| compound | space group | case | theory | remark | result |
|---|---|---|---|---|---|
| BaP2RhRu | I-4m2 | neutral B interstitial, relative to the pure elements, supercell of 25 atoms | HSE06 | doubtful: it includes the strain energy of another functional's geometry | formation energy 1.18 eV |
| (100) Fe2NiPt surface | I-4m2 | t_film = 7.3 Å | vdW-DF2 | - | density of states within about 0.2 eV of the Fermi level 0.903 states/eV per atom; spin polarisation near the Fermi level -63.73 %; largest spin moment on one atom 3.034 μB |